First-principles data

Calculations on HgMnTe2 (R3m) with PET-OMat-S (machine-learned potential) (remark: not the ground state; without LO-TO splitting) yield a highest-frequency Γ mode without LO–TO splitting of 174 cm⁻¹.
Calculations on Ni2GeSi (Pmn21) with PET-OMat-S (machine-learned potential) (remark: without LO-TO splitting) yield a highest-frequency Γ mode without LO–TO splitting of 383 cm⁻¹.
With DFT (PBEsol), we obtain for Al2LiNaO4 (C2/m) (remark: without LO-TO splitting) a highest-frequency Γ mode without LO–TO splitting of 687 cm⁻¹.
Calculations on NiPtTi2Si2 (Pmn21) with PET-OMat-S (machine-learned potential) (remark: without LO-TO splitting) yield a highest-frequency Γ mode without LO–TO splitting of 423 cm⁻¹.
Calculations on AlGa3As3Sb (P3m1) with DFT (PBE) (remark: without LO-TO splitting) yield a highest-frequency Γ mode without LO–TO splitting of 325 cm⁻¹.
Calculations on AgAl6 (C2/m) with EAM (force field) (remark: without LO-TO splitting) yield a highest-frequency Γ mode without LO–TO splitting of 268 cm⁻¹.
Calculations on Sr2RuNbO6 (I4/m) with DFT (PBEsol) (remark: without LO-TO splitting) yield a highest-frequency Γ mode without LO–TO splitting of 799 cm⁻¹.
Calculations on Cr2MoNbN2 (P4mm) with PET-OMat-S (machine-learned potential) (remark: without LO-TO splitting) yield a highest-frequency Γ mode without LO–TO splitting of 571 cm⁻¹.
Calculations on Fe2Mn (Cmmm) with PET-OMat-S (machine-learned potential) (remark: without LO-TO splitting) yield a highest-frequency Γ mode without LO–TO splitting of 305 cm⁻¹.
Calculations on NiPtGeSi (Pmn21) with PET-OMat-S (machine-learned potential) (remark: without LO-TO splitting) yield a highest-frequency Γ mode without LO–TO splitting of 350 cm⁻¹.
With SevenNet-l3i5 (machine-learned potential), we obtain for NbTaAsP (Imm2) (remark: without LO-TO splitting) a highest-frequency Γ mode without LO–TO splitting of 336 cm⁻¹.
Calculations on Ti2NBr (P-6m2) with DFT (PBE) (remark: without LO-TO splitting) yield a highest-frequency Γ mode without LO–TO splitting of 397 cm⁻¹.
Calculations on AlGa2In2P5 (R3m) with PET-OMat-S (machine-learned potential) (remark: without LO-TO splitting) yield a highest-frequency Γ mode without LO–TO splitting of 436 cm⁻¹.
With DFT-LDA, we obtain for ZnMg4O5 (Immm) (remark: without LO-TO splitting) a highest-frequency Γ mode without LO–TO splitting of 628 cm⁻¹.
Calculations on TiZrCS (R3m) with PET-MAD-S 1.6 (machine-learned potential) (remark: without LO-TO splitting) yield a highest-frequency Γ mode without LO–TO splitting of 561 cm⁻¹.
With MACE-MPA-0 (machine-learned potential), we obtain for SiCO4 (C2221) (remark: without LO-TO splitting) a highest-frequency Γ mode without LO–TO splitting of 1184 cm⁻¹.